DFT results

We ran AM05 on a (11-20) film of CdHgTe2 (about 7 Å thick ({110} on the underlying cubic axes), with Se for the outermost Te) and found that its ionization potential is 5.45 eV. We ran GGA-PBE on rhombohedral ordered Si$_{0.5}$Ge$_{0.5}$ (space group R3m, rhombohedral) and found that its lattice constant a is 7.933 Å, its lattice constant c is 9.725 Å, its density is 3.787 g/cm³, its mean distance to the nearest neighbour is 2.410 Å and its shortest distance between two atoms other than H is 2.389 Å. When As substituting for Sb (site 4 of 8) in In3Al5Sb8 (space group Pm) (1 in 16) is calculated with SevenNet-0 (machine-learned potential), the substitution energy is -0.32 eV. When a neutral S-on-Se antisite (site 1 of 4) in WSSe (space group Cm) (24-atom cell, from the pure elements) is calculated with vdW-DF2 (remark: doubtful: it includes the strain energy of another functional's geometry), the defect formation energy is -1.19 eV. We ran GGA-PBE on a gallium dopant on a germanium site (Ga$_{\mathrm{Ge}}$) (next to 1 C) in trigonal Ge$_2$SiC (space group P3m1, trigonal) (1 of 18 replaced) and found that its substitution energy is 0.09 eV. We ran DFT-LDA on neutral antisite platinum on the nickel sublattice (Pt$_{\mathrm{Ni}}$) (next to 2 Co, 2 Mn, 2 Ni and 6 Pt) in tetragonal MnCoPt$_3$Ni$_3$ (space group P-4m2, tetragonal) (32-atom host supercell) and found that its mean outward shift of the defect site's first shell of neighbours is 0.041 Å and its largest shift of a host atom is 0.063 Å. When orthorhombic La$_2$Ni$_2$Ga$_3$Al (1 0 0) (space group Cmmm, orthorhombic) (6.4 Å thin film) is calculated with r²SCAN (remark: doubtful: it includes the strain energy of another functional's geometry), the surface energy is 1.33 J/m². We ran HSE06@PBE on rhombohedral LiNbS$_3$ (space group R3c, rhombohedral) and found that its calculated band gap is 1.76 eV. We ran HSE on a freestanding sheet of InGaSeTe (remark: doubtful) and found that its electron affinity is 4.09 eV. We ran GGA-PBE on the (110) surface of PbTe (space group Fm-3m) (9.0 Å film) and found that its calculated smallest direct gap is 0.906 eV. In the lab, bulk PbTe (rocksalt, Fm-3m) shows a smallest direct gap of 0.32 eV (300 K, direct). When the (100) surface of LiBiSeTe (space group Pmn21) (4.4 Å film) is calculated with GGA-PBEsol, the surface energy is 0.19 J/m². When cubic NaBaPbReO$_6$ (space group F-43m, cubic) is calculated with GGA-PBEsol, the mean electronic relative permittivity is 5.925, the long-wavelength refractive index (mean over directions) is 2.434 and the birefringence (extraordinary less ordinary index) is 0.000. We ran AM05 on the (11-20) surface of NbMoN2 (space group P-6m2) (7.4 Å film) (remark: doubtful: it includes the strain energy of another functional's geometry) and found that its surface energy is 2.08 J/m². We ran PET-OMAD-S (machine-learned potential) on neutral interstitial bismuth (Bi$_{\mathrm{i}}$) in tetragonal CaZnBiF (space group P4/nmm, tetragonal) (32-atom cell, μ$_i$ = μ$_i$(pure element)) and found that its defect formation energy is 2.17 eV. We ran PET-OMat-S (machine-learned potential) on a rhenium dopant on a tungsten site (Re$_{\mathrm{W}}$) (site 3 of 3) in trigonal W$_3$MoSSe$_7$ (space group P3m1, trigonal) (1 of 9 replaced) (remark: doubtful: it includes the strain energy of another functional's geometry) and found that its substitution energy is 1.02 eV. When La4Mg3Zn (space group Im-3m) is calculated with GGA-PBE, the energy of formation is -0.15 eV per atom. When neutral antisite Se on the Sb sublattice (next to 3 S and 3 Se) in a sheet of Sb₂SSeTe (periodic cell with 35 atoms) is calculated with GGA-PBE, the net spin moment of the cell is 0.921 μB and the largest spin moment on one atom is 0.233 μB. We ran rev-vdW-DF2 on Bi substituting for Pt in NbPt2Se6 (space group P-3m1) (12.5% Bi) and found that its lattice constant a is 3.687 Å, its lattice constant c is 17.02 Å, its mean distance from the doped site to its 6 nearest neighbours is 2.792 Å and its change in volume per atom is 3.091 %. We ran DFT-LDA on neutral antisite tellurium on the cadmium sublattice (Te$_{\mathrm{Cd}}$) (next to 1 S, 1 Se and 2 Te) in monoclinic Cd$_4$S$_2$SeTe (space group Pm, monoclinic) (32-atom cell, μ$_i$ = μ$_i$(pure element)) (remark: doubtful: it includes the strain energy of another functional's geometry) and found that its defect formation energy is 2.57 eV. When eta-AuSn4 (space group Ccce) is calculated with GGA-PBE, the density of states within about 0.4 eV of the Fermi level is 0.429 states/eV per atom. We ran GLLB-SC on BCT-ZnO (1 0 0) (11.1 Å thin film) and found that its calculated smallest direct gap is 2.652 eV. Experimentally, bulk ZnO (P63mc) has a band gap of 3.2 eV (300 K). When 1T-VS$_2$ is calculated with r²SCAN, the density of states within about 0.2 eV of the Fermi level is 0.732 states/eV per atom and the mean Fermi velocity is 3.085 10⁵ m/s. We ran GGA-PBE on chalcopyrite-type ZnSiP$_2$ and found that its mean electronic relative permittivity is 10.56 and its long-wavelength refractive index (mean over directions) is 3.250. When it is measured, the electronic permittivity is 9.26 (in the basal plane, 300 K, infrared reflectivity) and the refractive index is 3.31 (at 600 nm, in the basal plane, 300 K). When a freestanding sheet of rhombohedral WSTe (space group R3m, rhombohedral) (1-layer) is calculated with DFT-LDA (remark: doubtful), the electron affinity is 3.33 eV.